When tetragonal TaTiNb$_4$Ge$_4$ (P4/m) is calculated with rMS-RPBEl, the electronic density of states near the Fermi level (within about 0.4 eV) is 0.498 states/eV per atom.

We ran GAM on Al substituting for Ge (next to 2 Ge, 7 Si, 3 Ti and 2 Zr) in ZrTi3Ge3Si5 (P2) (1 in 9) and found that its electronic density of states near the Fermi level (within about 0.4 eV) is 0.395 states/eV per atom.

When the point defect Nb$_\text{Ti}$ (11-fold site) in omega-phase Ti (1 in 48) is calculated with PBEsol, the electronic density of states near the Fermi level (within about 0.4 eV) is 1.167 states/eV per atom.

When the point defect La$_\text{Ba}$ (next to 4 Ag and 3 Cu) in orthorhombic Ba$_2$AgCu (Pmc2$_1$) (1 in 16) is calculated with HSEsol, the electronic density of states near the Fermi level (within about 0.4 eV) is 0.606 states/eV per atom.

We ran r2SCAN on the point defect W$_\text{Al}$ in B2 CoAl (Pm-3m) (1 in 16) and found that its electronic density of states near the Fermi level (within about 0.4 eV) is 0.419 states/eV per atom, its spin polarization near the Fermi level is 50.61 %, its total spin moment per cell is 5.57 Bohr magnetons and its maximum atom-resolved spin moment is 0.551 Bohr magnetons.

When rhombohedral Ru (R-3m) is calculated with LDA, the electronic density of states near the Fermi level (within about 0.4 eV) is 0.891 states/eV per atom.

We ran HSE06 on the point defect As$_\text{Sb}$ (next to 2 Sb and 4 Sn) in orthorhombic SnSb$_3$ (Pmm2) (1 in 24) (remark: doubtful: the cells may differ in a second way, such as a distortion that only some of them made, so their differences needn't come from the stated change) and found that its electronic density of states near the Fermi level (within about 0.4 eV) is 0.391 states/eV per atom.

We ran r2SCAN on the point defect V$_\text{Cr}^{0}$ in tetragonal CrPt$_6$Au (P4/mmm) (32-atom cell) and found that its electronic density of states near the Fermi level (within about 0.4 eV) is 1.019 states/eV per atom, its spin polarization near the Fermi level is 18.94 % and its maximum atom-resolved spin moment is 2.957 Bohr magnetons.

When the point defect Co$_\text{Fe}$ (site 3 of 6) in tetragonal MnFe$_6$PtNi$_8$ (I4mm) (8.33% Co) is calculated with PBEsol, the electronic density of states near the Fermi level (within about 0.4 eV) is 0.986 states/eV per atom, the spin polarization near the Fermi level is -17.76 %, the total spin moment per cell is 46.19 Bohr magnetons and the maximum atom-resolved spin moment is 2.923 Bohr magnetons.

When orthorhombic Pt$_4$Zn$_3$Al (Fmmm) is calculated with r2SCAN+SOC, the electronic density of states near the Fermi level (within about 0.4 eV) is 0.216 states/eV per atom.

We ran r2SCAN on Co2Ga3Sn (Fmm2) and found that its electronic density of states near the Fermi level (within about 0.4 eV) is 0.577 states/eV per atom.

We ran BEEF-vdW on VNi2Ga (Fm-3m) and found that its electronic density of states near the Fermi level (within about 0.4 eV) is 1.028 states/eV per atom.

When orthorhombic BaRu$_2$O$_6$ (Pbam) is calculated with HSE06, the electronic density of states near the Fermi level (within about 0.4 eV) is 0.485 states/eV per atom.

We ran PBEsol on Sb substituting for Si (site 4 of 4) in Ti4RuNi3Si4 (Pm) (1 in 8) and found that its electronic density of states near the Fermi level (within about 0.4 eV) is 0.668 states/eV per atom.

We ran MGGAC on rhombohedral NbW$_3$Al$_2$N$_6$ (R3) and found that its electronic density of states near the Fermi level (within about 0.4 eV) is 0.362 states/eV per atom.

When the point defect Co$_\text{Hf}^{0}$ in hexagonal HfCoGe (P-62c) (36-atom cell) is calculated with PBEsol, the electronic density of states near the Fermi level (within about 0.4 eV) is 0.544 states/eV per atom, the spin polarization near the Fermi level is -3.72 %, the total spin moment per cell is 1.511 Bohr magnetons and the maximum atom-resolved spin moment is 1.316 Bohr magnetons.